First-principles data

formula	symmetry	system	theory	remark	result
NiZnSb	F-43m, No. 216	(110)-oriented surface, 10.3 Å thick layer	DFT-PBE	-	workfunction 4.3 eV
BaSrZr2O6	Amm2, No. 38	-	MACE-MPA-0 (machine-learned potential)	-	average volume per atom 15 Å^3/atom
Sb2S3	Pnma, No. 62	isolated sheet, number of layers: 2	DFT (LDA)	-	energy of cleavage 0.5 J m-2
TiNiSi4	R-3m, No. 166	(11-20)-oriented surface, 7.3 Å thick layer	DFT-PBE	-	workfunction 4.4 eV
Mg2SnBr6	C2/m, No. 12	-	PBE+D3(BJ)	-	a-axis length 14.63 Å; unit cell dimension b 3.930 Å; length of lattice vector c 9.402 Å; theoretical density 4.077 g/cm3; average nearest-neighbor distance ⟨dNN⟩ 2.709 Å; conventional unit cell angle β 102.9 degrees
Cd2Mn3O8	P63mc	N substituting for O (next to 3 Mn), 1 in 16	DFT-HSE06	doubtful	calculated widest gap in the density of states around EF 1.000 eV; calculated energy gap between occupied and unoccupied states 1.000 eV; total spin magnetic moment of the cell 17 μB; maximum atom-resolved spin moment 3.045 μB
La8O4Se3S5	P1, No. 1	-	r2SCAN+rVV10	doubtful: it includes the strain energy of another functional's geometry	energy relative to the composition-weighted average of La2OSe2 and La2OS2 in their P21/c forms 9.802 meV atom⁻¹
BaSrPt10	P6/mmm	-	MACE-MPA-0 (machine-learned potential)	-	bulk modulus 161 GPa
Sr3Ti2SnO9	P4/mmm, No. 123	fluorine atom occupying an oxygen lattice site (site 1 of 4), substitution level 1/18	DFT-PBE	-	substitution energy E_sub -0.3 eV
TaC	I4/mmm, No. 139	neutral oxygen at an interstitial site, 32-atom supercell at -1.6% (001) epitaxial strain	DFT-r2SCAN	-	density of electronic states g(E) within roughly 0.4 eV on either side of the Fermi level 0.279 states/eV per atom
Fe2Co3	I4/mmm, No. 139	zinc atom occupying an iron lattice site, 25% Zn substitution	DFT-PBE	-	a-axis length 2.831 Å; length of lattice vector c 14.31 Å; avg. dopant–NN distance (8 neighbors) 2.488 Å; ΔV_atom/V_atom 0.888 %
MnZn2Te3	Cm, No. 8	bismuth atom occupying a tellurium lattice site (next to 2 Mn and 2 Zn), substitution level 1/18	DFT-PBE	-	total spin magnetic moment of the cell 1 μB; maximum atom-resolved spin moment 4.156 μB